Calculated properties

We ran r²SCAN on LiSrGa in I4/mmm and found that its unscreened plasma energy of free electrons is 3.10 eV, its least unscreened plasma energy over polarisations is 1.42 eV, its lowest plasmon is 10.57 eV, its plasmonic quality −ε1/ε2 at 633 nm is 0.24, its sunlight absorbed by an opaque piece is 47 % and its daylight through a 10 nm film is 28 %.